compound, system, method, remark, "common logarithm of the reaction probability per surface collision from the gas phase at 300 °C, layer blocking not included"
reaction Ru(chd)(CO)3* → Ru(chd)(CO)2* + CO* on Ru(10-15) precovered with 5.9 NH per nm², "1.69 nm² cell, chd: 1,3-cyclohexadiene", harmonic transition-state theory on rev-vdW-DF2, "this method missed its lab check on clean surfaces' barriers; the layer rearranges into a higher form than its reference, and a lower one may exist; the search may have missed a lower arrangement of the layer; may be too fast, as any rise to the separated fragments isn't counted", 0.0